DFT results

* Ag<sub>3</sub>Ba<sub>4</sub>CuSb<sub>4</sub>Sr<sub>4</sub> (space group P-43m, no. 215): GGA-PBEsol heat of formation -0.65 eV/atom
* Al2Se3 (space group Cm): HSE unit-cell edge length a 6.846 Å, unit-cell parameter b 11.66 Å, c-axis length 3.845 Å, density ρ 3.804 g/cm³, mean nearest-neighbour (NN) spacing 2.361 Å, mean bond length at the Se site for 2-fold coordination 2.393 Å [experimental value: Al2Se3 (α): density 3.91 g/cm³]
* Al<sub>2</sub>AsInP<sub>2</sub> (space group P6<sub>3</sub>mc, no. 186), substitutional silicon impurity at the arsenic site, sublattice concentration 1/8: SCAN+rVV10 (remark: doubtful: the moment doesn't fit the electron count, so bands are partly filled on this k-mesh) calculated largest gap near E<sub>F</sub> 0.570 eV, calculated energy gap between occupied and unoccupied states 0.000 eV
* C<sub>7</sub>Hf<sub>6</sub>Nb (space group R-3m, no. 166), neutral vacancy on the hafnium sublattice (site 3 of 3), vs. pure elements, 42 atoms/cell: GGA-PBEsol E<sub>form</sub> 9.86 eV